DFT results

* scheelite-type ScVO4 in I41/a: HSE06+BSE binding energy E_bind of the lowest momentum-direct exciton 0.799 eV, E_X (lowest bright state) 3.563 eV, refractive index at 589 nm including excitonic effects 2.409
* (11-20)-oriented ordered Mg0.25Zn0.75Te surface in P3m1, #156, 10.8 Å thick film: LDA (remark: doubtful: it includes the strain energy of another functional's geometry) specific surface energy 0.38 J/m2